DFT results

GFN1-xTB (tight binding) run on Ga4P3As in P3m1, +0.5% biaxial strain in the (11-20) plane finished: cell volume per atom = 23.0 Å^3/atom
MACE-MPA-0 (machine-learned potential) run on SrAg2SiSTe3 in No. 8 finished: cell volume per atom = 30.8 Å^3/atom
PBEsol+D3(BJ) run on SrZn2GaGe in No. 42 finished: cell volume per atom = 18.8 Å^3/atom
HSE06 run on ZnGa2SiAs2P2 in No. 42 finished: cell volume per atom = 21.0 Å^3/atom